G0W0 with the Bethe-Salpeter equation (from r2SCAN) run on Hf3ZrO8 [#1] (remark: estimated for the indirect exciton, with the direct one at 5.76 eV) finished: theoretical optical gap by G0W0 and the Bethe-Salpeter equation = 5.47 eV
G0W0 with the Bethe-Salpeter equation (from r2SCAN) run on LiAlO2 (lithium aluminum oxide) [#33] (remark: estimated for the indirect exciton, with the direct one at 7.86 eV) finished: theoretical optical gap by G0W0 and the Bethe-Salpeter equation = 7.64 eV
G0W0 with the Bethe-Salpeter equation (from r2SCAN) run on Sc2Ti2O7 [Fd-3m] finished: theoretical optical gap by G0W0 and the Bethe-Salpeter equation = 3.84 eV, energy of the lowest direct exciton by G0W0 and the Bethe-Salpeter equation = 3.88 eV, theoretical binding energy of the exciton that the optical gap counts = 0.31 eV
G0W0 with the Bethe-Salpeter equation (from r2SCAN) run on Li2CaSiO4 (lithium calcium silicate) [#121] (remark: estimated for the indirect exciton, with the direct one at 8.26 eV) finished: theoretical optical gap by G0W0 and the Bethe-Salpeter equation = 7.79 eV
G0W0 with the Wannier-Mott model (from r2SCAN) run on MgZn2Te3 [#9] (remark: with the binding by the Wannier-Mott model) finished: theoretical optical gap by G0W0 and the Bethe-Salpeter equation = 2.97 eV, energy of the lowest direct exciton by G0W0 and the Bethe-Salpeter equation = 2.97 eV